Simulation summary

* interstitial oxygen near the interface between amorphous HfO2 and monolayer WSe2, 6.8 Å into the amorphous HfO2 from interface 2, bonded to 2 Hf + 1 O at charge 0, bonded to 3 Hf at charge -2: r²SCAN+rVV10 (remark: one site in one model; shallow levels aren't counted; its depth differs with its charge) stable charge across the gap of monolayer WSe2 -2 e